Simulation summary

With r²SCAN+U+rVV10, we obtain for CoCu₂F₈ (space group P-1) an elastic stiffness constant C11 of 131 GPa, an elastic stiffness constant C12 of 49.8 GPa, an elastic stiffness constant C13 of 69.6 GPa, an elastic stiffness constant C22 of 75.5 GPa, an elastic stiffness constant C23 of 49.3 GPa and an elastic stiffness constant C33 of 127 GPa.

Calculations on TlNpCl5 (space group C2/c) with r²SCAN+rVV10 shifted to the HSE06 gap yield a photon energy at which the direct absorption coefficient reaches 1 μm⁻¹ of 3.98 eV, a calculated absorption edge offset above E_g of 0.89 eV, a photon energy at which the direct absorption coefficient reaches 10 μm⁻¹ of 4.53 eV, an optical absorption coefficient for vertical transitions at a wavelength of 589 nm of 0.00 per μm and a maximum theoretical PV efficiency for a 0.5-micrometer-thick absorber (direct absorption only) of 0.9 %.